According to WC, Lu2LiO3H [Immm, orthorhombic] has a V/N of 9.7 Å^3/atom.
According to BEEF-vdW, BaTiMnBi2O [Pmmm] (remark: doubtful: it includes the strain energy of another functional's geometry) has a formation energy from the elements of -0.96 eV atom⁻¹.
At the r2SCAN+rVV10 level, Co2CaO6 [P-31m, trigonal] shows a density of electronic states g(E) within roughly 0.2 eV on either side of the Fermi level of 0.547 states/eV per atom, a spin polarization near the Fermi level of -100 % and a highest spin magnetic moment among all atomic sites of 1.086 μ_B.
At the PET-OMat-S (machine-learned potential) level, In2TlAl2Sb5 [Imm2] (at 6 GPa) (remark: without LO-TO splitting) shows a top zone-centre optical mode of 341 cm⁻¹.
According to DFT-PBEsol, GaPd2Mg [P63/mmc, hexagonal] has a formation energy from the elements of -0.64 eV atom⁻¹.
According to DFT (r2SCAN), Ir2ZnSe4 [Fd-3m, cubic] has an average electron effective mass of 0.27 m0.
At the r2SCAN+SOC level, La6AsP3Se2 [C2, monoclinic] (biaxial ε∥ = +0.8%, (100) plane) shows a density of electronic states g(E) within roughly 0.4 eV on either side of the Fermi level of 0.338 states/eV per atom, an E_strain of 1.352 meV/atom and an average in-plane stress (tensile positive) of 0.952 GPa.
At the DFT (r2SCAN) level, K2PbSnAs2 [P3m1] shows a mh* (harmonic average over directions) of 0.386 m0.